First-principles data

Al7BN8 in Cm, Co on B's site, an ordered alloy by HSE06 (remark: this method missed its lab check on levels) → emission width at 300 K (electron capture at charge 0) 0.60 eV
lead zirconate titanate 50/50 (Pb2ZrTiO6) in R3m, No. 160, Ir_Pb defect, at the 3a Wyckoff position with 9 O nearest neighbours, average distance 2.77 Å by DD-RSH-CAM (remark: a lower state may be missing) → emission width at 300 K (electron capture at charge 0) 0.63 eV
cubic cadmium(II) sulfide in F-43m, No. 216, Pb_Cd defect by DD-RSH-CAM → emission width at 300 K (electron capture at charge +1) 0.39 eV
magnesium aluminum oxide spinel, Nb_Al defect by HSE06 → emission width at 300 K (electron capture at charge +2) 0.81 eV